Calculated properties

gaseous OsCl3⁺, triplet, cation of: osmium trichloride | ωB97X-D3(BJ) | centre-to-ligand Os–Cl distance 2.111 Å | Cl-Os-Cl bond angle 120 degrees